[r²SCANh] trigonal Ta2HgBa3O9 (P-3c1): computed electronic band gap = 4.5 eV
[r²SCAN+rVV10] tetragonal Sn2ZrO6 (P42/mnm): computed electronic band gap = 3.2 eV